Computed values

Ru$_3$Cu$_7$ (No. 8) by PBEsol → near-Fermi-level density of states (DOS, window half-width ≈ 0.2 eV) 0.821 states/eV per atom
Sr$_2$PbO$_4$ (strontium orthoplumbate) (No. 64) by PBEsol → average electron effective mass 0.53 m_0
RbNiO$_6$I (No. 149), at 4.5 GPa by DD-RSH-CAM → calculated minimum vertical band gap 4.835 eV, median energy of optical transitions 8.827 eV
Ba$_4$SO$_3$ (No. 215) by LDA → calculated minimum vertical band gap 2.213 eV
Al$_5$GaP$_5$As (No. 25), +6.75% shear strain between [001] and [010] by GFN1-xTB (tight binding) → E$_{strained}$ − E$_{unstrained}$ 14.43 meV per atom, shear stress 3.194 GPa
Zr4VO3N2 (R-3m) by PBEsol → ΔE$_f$ -2.18 eV per atom
Bi$_4$STe$_5$ (No. 8), +2.25% shear strain between [010] and [001] by MACE-MPA-0+D3(BJ) (machine-learned potential) → E$_{strained}$ − E$_{unstrained}$ 1.099 meV per atom, shear stress 0.479 GPa
Co$_2$AlGe (No. 225) by PET-OMat-S (machine-learned potential) (remark: without LO-TO splitting) → maximum zone-center phonon frequency (no LO-TO splitting) 310 cm⁻¹